{"formula": "low-density amorphous InGaZnO4 (4.75 g/cm³)", "case": "O atom (bonded to 2 Ga and 1 Zn; 3.91 Å from the defect) at an O vacancy holding one H (charge -1; as H on metal; the missing O was bonded to 1 Ga and 3 Zn; nearest metals Ga at 1.7 Å, Zn at 1.8 Å, Zn at 2.1 Å, Ga at 3.7 Å and In at 3.7 Å)", "xc": "r2SCAN meta-GGA", "remark": "not checked against measurements; a learned potential made the glass; it may ionize in a larger cell; metals trap two of the electrons, and in HSE06 such forms are almost never as stable as charge +1; without the cell's charged background, about 0.2 eV higher per unit of positive charge; with the core hole its sign may differ", "initial-state chemical shift of the O 1s binding energy from its mean in the defect-free film [eV]": -0.15, "initial-state O 1s core-level shift (CLS) from the same atom's binding energy in the pristine structure [eV]": 0.12}